- monoclinic HfO2 in P21/c, W on Hf's site next to interstitial H, charge 0, spin 1/2, about C1 symmetry, nucleus: O with 1 W at 2.01 Å, 2 Hf at 2.05 to 2.14 Å and 1 H at 2.18 Å, 2.01 Å from the atom with the most spin: r2SCAN on HSE06 geometries quadrupole coupling eQVzz/h of ¹⁷O -2.76 MHz, net spin on the atom (in its Voronoi cell) 0.053 electrons
- beta-gallium sesquioxide in #12, Fe–Li complex (Fe_Ga–Li_Ga), charge 0, spin 5/2, on the Ga site with 4 O at a mean 1.84 Å and the Ga site with 6 O at a mean 2.00 Å, about C1 symmetry, nucleus: O with 1 Fe at 1.73 Å, 1 Ga at 1.87 Å and 1 Li at 1.96 Å, 1.73 Å from the atom with the most spin: r2SCAN on HSE06 geometries quadrupole coupling eQVzz/h of ¹⁷O -5.95 MHz, net spin on the atom (in its Voronoi cell) 0.186 electrons
- monoclinic ZrO2 in P21/c, W on Zr's site, charge +1, spin 1/2, about C1 symmetry, nucleus: O with 1 W at 2.04 Å and 3 Zr at 2.19 to 2.33 Å, 2.04 Å from the atom with the most spin: r2SCAN on HSE06 geometries quadrupole coupling eQVzz/h of ¹⁷O -2.29 MHz, net spin on the atom (in its Voronoi cell) 0.023 electrons
- alpha-Al2O3 in R-3c, La on Al's site next to interstitial H, charge 0, spin 1/2, about C1 symmetry, nucleus: O with 3 Al at 1.86 to 1.92 Å, 1 H at 2.01 Å and 1 La at 2.49 Å, 2.01 Å from the atom with the most spin: r2SCAN on HSE06 geometries (remark: this charge is never the stable one) quadrupole coupling eQVzz/h of ¹⁷O 2.85 MHz, net spin on the atom (in its Voronoi cell) 0.076 electrons
- rutile titanium(IV) oxide, Ru substitutional on Ti (Ru_Ti), charge -1, spin 1/2, about D2h symmetry, nucleus: O with 2 Ti at 1.86 to 1.94 Å and 1 Ru at 2.05 Å, 2.05 Å from the atom with the most spin, mean of 4 alike: r2SCAN on HSE06 geometries quadrupole coupling eQVzz/h of ¹⁷O -3.42 MHz, net spin on the atom (in its Voronoi cell) 0.018 electrons
- low quartz (silicon(IV) oxide), Al–Na complex (Al_Si–Naᵢ), charge -1, spin 1/2, about C1 symmetry, nucleus: O with 2 Si at 1.59 to 1.73 Å and 1 Na at 2.43 Å, 1.73 Å from the atom with the most spin: r2SCAN on HSE06 geometries (remark: this charge is never the stable one) quadrupole coupling eQVzz/h of ¹⁷O -4.89 MHz, net spin on the atom (in its Voronoi cell) 0.020 electrons
- ordered Hf₀.₅Zr₀.₅O₂ in #7, C–Ga complex (C_O–Ga_Hf), polar orthorhombic phase, Hf and Zr in alternate (001) planes, charge 0, spin 1/2, on the O site with 2 Hf and 1 Zr at a mean 2.11 Å, about C1 symmetry, nucleus: O with 2 Zr at 2.03 to 2.16 Å and 1 Hf at 2.07 Å, 2.7 Å from the atom with the most spin: r2SCAN on HSE06 geometries (remark: this charge is never the stable one) quadrupole coupling eQVzz/h of ¹⁷O 1.35 MHz, net spin on the atom (in its Voronoi cell) 0.033 electrons